formula	symmetry	case	method	remark	result
orthorhombic Hf2TiWO8 (hafnium titanium tungsten oxide)	Pmmm	+2.4% uniaxial strain along [100], other dimensions held	GGA-PBEsol	-	computed energy band gap 0.0 eV
rhombohedral ordered Mg0.6Zn0.4O	R-3m	at 4 GPa	r2SCAN+rVV10	-	electron band mass 0.37 m_e
Re3S4Se2	-	sheet	GGA-PBEsol	-	average DOS within approximately ±0.2 eV of the Fermi level 0.420 states/eV per atom
monoclinic HfSn3O8 (hafnium tin oxide)	Cm	-	r²SCAN	doubtful: it includes the strain energy of another functional's geometry	ΔHf -2.3 eV/atom
trigonal TiSiC2	P3m1	-	GGA-PBEsol	-	hole eff. mass (directional harmonic avg.) 0.334 m_e; modulus of rigidity (Hill average) 77.91 GPa; aggregate Young's modulus Y (VRH) 204.3 GPa; c11 346.0 GPa; c12 131.2 GPa
orthorhombic ordered In0.5Ga0.5As0.5Sb0.5	Pmm2	-1.6% biaxial strain in the (100) plane	GGA-PBEsol	-	computed energy band gap 0.0 eV
cubic Li3Bi	Fm-3m	-2.25% uniaxial strain along [111], other dimensions held	GGA-PBEsol	-	wavenumber of the lowest-lying optical phonon at the Brillouin zone centre (negative if imaginary) 170.1 cm⁻¹
Cd2ZrTiO6	R3	-	GGA-PBEsol	-	ΔHf -2.4 eV/atom
rhombohedral ScY2AlO6 (scandium yttrium aluminum oxide)	R3	-	WC	-	computed energy band gap 4.6 eV
monoclinic BaNiCu9P4 (barium nickel copper phosphide)	C2/m	-	GGA-PBE	-	ΔHf -0.3 eV/atom
MgAl2H8 (magnesium aluminum hydride)	-	2D slab	GGA-PBEsol	-	computed direct band gap 4.625 eV
monoclinic V2PtP2Br2	C2/m	+2% uniaxial strain along [100]	SevenNet-l3i5 (machine-learned potential)	-	average volume per atom 20 Å3/atom
hexagonal intermetallic ZrRuBi	P-62m	at 8 GPa	PET-OMat-S (machine-learned potential)	-	average volume per atom 19 Å3/atom
MnFePtNi5	Pmmm	-	LAK	-	magnetization M 1.4 μB per atom
trigonal ordered Ge0.25Si0.75	P3m1	-	PET-OMAD-S (machine-learned potential)	-	average volume per atom 21 Å3/atom
HfTiSi	F-43m	-	PET-OMat-S (machine-learned potential)	-	wavenumber of the lowest-lying optical phonon at the Brillouin zone centre (negative if imaginary) 136.6 cm⁻¹